DFT results

At the r2SCAN level, a Pt(111)/a-HfO2/Pt(111) stack (IF1) (remark: one small model of the interface) shows a n_Pt-Hf (areal density of electrode-to-oxide bonds) of 7.9 per nm², an average length of interfacial Pt-Hf bonds between electrode and oxide of 3.04 Å, a n_Pt-O (areal density of electrode-to-oxide bonds) of 5.9 per nm² and an average length of interfacial Pt-O bonds between electrode and oxide of 2.11 Å.